Calculated properties

According to r2SCAN+U shifted to the HSE06 gap, CsUNb2O8 in P-3m1 has an energy at which direct absorption first reaches 1 per micrometre of 5.04 eV, a calculated absorption threshold measured from the band-gap energy of 1.29 eV, an energy at which direct absorption first reaches 10 per micrometre of 5.24 eV, an α$_{dir}$(589 nm) of 0.00 per μm and a theoretical maximum power conversion efficiency of a 0.5 μm thick solar cell from direct absorption of 0.0 %.

At the r2SCAN+rVV10 shifted to the HSE06 gap level, NH$_{11}$F$_8$ in P2$_1$/c shows an energy at which direct absorption first reaches 1 per micrometre of 10.10 eV, a calculated absorption threshold measured from the band-gap energy of 0.12 eV, an energy at which direct absorption first reaches 10 per micrometre of 10.93 eV, an α$_{dir}$(589 nm) of 0.00 per μm and a theoretical maximum power conversion efficiency of a 0.5 μm thick solar cell from direct absorption of 0.0 %.

At the r2SCAN+rVV10 shifted to the HSE06 gap level, C6H10Cl2Cu2N2O2 in C2/c shows an energy at which direct absorption first reaches 1 per micrometre of 4.39 eV, a calculated absorption threshold measured from the band-gap energy of 0.15 eV, an energy at which direct absorption first reaches 10 per micrometre of 4.65 eV, an α$_{dir}$(589 nm) of 0.00 per μm and a theoretical maximum power conversion efficiency of a 0.5 μm thick solar cell from direct absorption of 0.0 %.

According to r2SCAN+rVV10 shifted to the HSE06 gap, RbBiSnBr6 in P312 has an energy at which direct absorption first reaches 1 per micrometre of 3.37 eV, a calculated absorption threshold measured from the band-gap energy of 0.23 eV, an energy at which direct absorption first reaches 10 per micrometre of 4.30 eV, an α$_{dir}$(589 nm) of 0.00 per μm and a theoretical maximum power conversion efficiency of a 0.5 μm thick solar cell from direct absorption of 1.9 %.

According to r2SCAN+rVV10 shifted to the HSE06 gap, C16H9N3O2 in Cc has an energy at which direct absorption first reaches 1 per micrometre of 3.00 eV, a calculated absorption threshold measured from the band-gap energy of 0.00 eV, an energy at which direct absorption first reaches 10 per micrometre of 3.35 eV, an α$_{dir}$(589 nm) of 0.00 per μm and a theoretical maximum power conversion efficiency of a 0.5 μm thick solar cell from direct absorption of 4.6 %.

At the r2SCAN shifted to the HSE06 gap level, PbKB$_5$O$_9$ in P2$_1$/c shows an energy at which direct absorption first reaches 1 per micrometre of 6.02 eV, a calculated absorption threshold measured from the band-gap energy of 0.06 eV, an energy at which direct absorption first reaches 10 per micrometre of 6.29 eV, an α$_{dir}$(589 nm) of 0.00 per μm and a theoretical maximum power conversion efficiency of a 0.5 μm thick solar cell from direct absorption of 0.0 %.

At the r2SCAN shifted to the HSE06 gap level, melilite-type CdBa$_2$Ge$_2$O$_7$ shows an energy at which direct absorption first reaches 1 per micrometre of 4.79 eV, a calculated absorption threshold measured from the band-gap energy of 0.18 eV, an energy at which direct absorption first reaches 10 per micrometre of 5.48 eV, an α$_{dir}$(589 nm) of 0.00 per μm and a theoretical maximum power conversion efficiency of a 0.5 μm thick solar cell from direct absorption of 0.0 %.

According to r2SCAN shifted to the HSE06 gap, PtRb$_4$Si$_2$O$_7$ in P$\bar{1}$ has an energy at which direct absorption first reaches 1 per micrometre of 5.18 eV, a calculated absorption threshold measured from the band-gap energy of 0.92 eV, an energy at which direct absorption first reaches 10 per micrometre of 6.00 eV, an α$_{dir}$(589 nm) of 0.00 per μm and a theoretical maximum power conversion efficiency of a 0.5 μm thick solar cell from direct absorption of 0.0 %.

According to r2SCAN+rVV10 shifted to the HSE06 gap, C7H5Cl2O2Re in P21/m has an energy at which direct absorption first reaches 1 per micrometre of 3.14 eV, a calculated absorption threshold measured from the band-gap energy of 0.29 eV, an energy at which direct absorption first reaches 10 per micrometre of 4.27 eV, an α$_{dir}$(589 nm) of 0.00 per μm and a theoretical maximum power conversion efficiency of a 0.5 μm thick solar cell from direct absorption of 2.2 %.

According to r2SCAN shifted to the HSE06 gap, MnRaH$_9$ in P6$_3$/mmc has an energy at which direct absorption first reaches 1 per micrometre of 4.75 eV, a calculated absorption threshold measured from the band-gap energy of 0.27 eV, an energy at which direct absorption first reaches 10 per micrometre of 4.98 eV, an α$_{dir}$(589 nm) of 0.00 per μm and a theoretical maximum power conversion efficiency of a 0.5 μm thick solar cell from direct absorption of 0.0 %.

According to r2SCAN shifted to the HSE06 gap + SOC, BiYCl$_6$ in C2 has an energy at which direct absorption first reaches 1 per micrometre of 3.95 eV, a calculated absorption threshold measured from the band-gap energy of 0.07 eV, an energy at which direct absorption first reaches 10 per micrometre of 3.95 eV, an α$_{dir}$(589 nm) of 0.00 per μm and a theoretical maximum power conversion efficiency of a 0.5 μm thick solar cell from direct absorption of 0.0 %.

According to r2SCAN+rVV10 shifted to the HSE06 gap, C5H4ClN3O2 in Pnma has an energy at which direct absorption first reaches 1 per micrometre of 3.52 eV, a calculated absorption threshold measured from the band-gap energy of 0.12 eV, an energy at which direct absorption first reaches 10 per micrometre of 3.52 eV, an α$_{dir}$(589 nm) of 0.00 per μm and a theoretical maximum power conversion efficiency of a 0.5 μm thick solar cell from direct absorption of 1.1 %.

According to r2SCAN shifted to the HSE06 gap, K$_3$Sb$_4$O$_{13}$B in P$\bar{1}$ has an energy at which direct absorption first reaches 1 per micrometre of 4.74 eV, a calculated absorption threshold measured from the band-gap energy of 0.78 eV, an energy at which direct absorption first reaches 10 per micrometre of 5.41 eV, an α$_{dir}$(589 nm) of 0.00 per μm and a theoretical maximum power conversion efficiency of a 0.5 μm thick solar cell from direct absorption of 0.0 %.

At the r2SCAN+U shifted to the HSE06 gap level, FeF$_3$ in P6/mmm shows an energy at which direct absorption first reaches 1 per micrometre of 5.11 eV, a calculated absorption threshold measured from the band-gap energy of 0.07 eV, an energy at which direct absorption first reaches 10 per micrometre of 5.82 eV, an α$_{dir}$(589 nm) of 0.00 per μm and a theoretical maximum power conversion efficiency of a 0.5 μm thick solar cell from direct absorption of 0.0 %.

At the r2SCAN shifted to the HSE06 gap level, Y$_3$Si$_5$ON$_9$ in Pbcm shows an energy at which direct absorption first reaches 1 per micrometre of 4.63 eV, a calculated absorption threshold measured from the band-gap energy of 0.81 eV, an energy at which direct absorption first reaches 10 per micrometre of 5.23 eV, an α$_{dir}$(589 nm) of 0.00 per μm and a theoretical maximum power conversion efficiency of a 0.5 μm thick solar cell from direct absorption of 0.0 %.

At the r2SCAN shifted to the HSE06 gap level, SrZnOS in Pnma shows an energy at which direct absorption first reaches 1 per micrometre of 3.83 eV, a calculated absorption threshold measured from the band-gap energy of 0.03 eV, an energy at which direct absorption first reaches 10 per micrometre of 4.74 eV, an α$_{dir}$(589 nm) of 0.00 per μm and a theoretical maximum power conversion efficiency of a 0.5 μm thick solar cell from direct absorption of 0.2 %.

According to r2SCAN shifted to the HSE06 gap + SOC, BiRbBr$_4$ in C2/c has an energy at which direct absorption first reaches 1 per micrometre of 3.05 eV, a calculated absorption threshold measured from the band-gap energy of 0.06 eV, an energy at which direct absorption first reaches 10 per micrometre of 3.07 eV, an α$_{dir}$(589 nm) of 0.00 per μm and a theoretical maximum power conversion efficiency of a 0.5 μm thick solar cell from direct absorption of 4.0 %.

According to r2SCAN shifted to the HSE06 gap, RhLiCs$_2$H$_6$ in P$\bar{3}$m1 has an energy at which direct absorption first reaches 1 per micrometre of 4.96 eV, a calculated absorption threshold measured from the band-gap energy of 0.33 eV, an energy at which direct absorption first reaches 10 per micrometre of 5.56 eV, an α$_{dir}$(589 nm) of 0.00 per μm and a theoretical maximum power conversion efficiency of a 0.5 μm thick solar cell from direct absorption of 0.0 %.

According to r2SCAN shifted to the HSE06 gap, GaLiCl$_3$ in Pnma has an energy at which direct absorption first reaches 1 per micrometre of 5.16 eV, a calculated absorption threshold measured from the band-gap energy of 0.09 eV, an energy at which direct absorption first reaches 10 per micrometre of 5.21 eV, an α$_{dir}$(589 nm) of 0.00 per μm and a theoretical maximum power conversion efficiency of a 0.5 μm thick solar cell from direct absorption of 0.0 %.

According to r2SCAN shifted to the HSE06 gap, ZnMg$_{30}$CuO$_{32}$ in P4/mmm has an energy at which direct absorption first reaches 1 per micrometre of 4.34 eV, a calculated absorption threshold measured from the band-gap energy of 0.96 eV, an energy at which direct absorption first reaches 10 per micrometre of 8.17 eV, an α$_{dir}$(589 nm) of 0.00 per μm and a theoretical maximum power conversion efficiency of a 0.5 μm thick solar cell from direct absorption of 0.0 %.

According to r2SCAN shifted to the HSE06 gap, Sr3AlO4F in I4/mcm has an energy at which direct absorption first reaches 1 per micrometre of 6.34 eV, a calculated absorption threshold measured from the band-gap energy of 0.42 eV, an energy at which direct absorption first reaches 10 per micrometre of 7.16 eV, an α$_{dir}$(589 nm) of 0.00 per μm and a theoretical maximum power conversion efficiency of a 0.5 μm thick solar cell from direct absorption of 0.0 %.

According to r2SCAN+U shifted to the HSE06 gap, Fe$_2$ZnCuBa$_2$F$_{14}$ in C2/c has an energy at which direct absorption first reaches 1 per micrometre of 6.46 eV, a calculated absorption threshold measured from the band-gap energy of 1.88 eV, an energy at which direct absorption first reaches 10 per micrometre of 6.58 eV, an α$_{dir}$(589 nm) of 0.00 per μm and a theoretical maximum power conversion efficiency of a 0.5 μm thick solar cell from direct absorption of 0.0 %.

At the r2SCAN shifted to the HSE06 gap level, FrNbP$_2$O$_8$ in C2/m shows an energy at which direct absorption first reaches 1 per micrometre of 4.42 eV, a calculated absorption threshold measured from the band-gap energy of 0.20 eV, an energy at which direct absorption first reaches 10 per micrometre of 4.59 eV, an α$_{dir}$(589 nm) of 0.00 per μm and a theoretical maximum power conversion efficiency of a 0.5 μm thick solar cell from direct absorption of 0.0 %.

According to r2SCAN+U shifted to the HSE06 gap, TiMnLiF$_6$ in P321 has an energy at which direct absorption first reaches 1 per micrometre of 3.45 eV, a calculated absorption threshold measured from the band-gap energy of 0.08 eV, an energy at which direct absorption first reaches 10 per micrometre of 5.85 eV, an α$_{dir}$(589 nm) of 0.00 per μm and a theoretical maximum power conversion efficiency of a 0.5 μm thick solar cell from direct absorption of 0.4 %.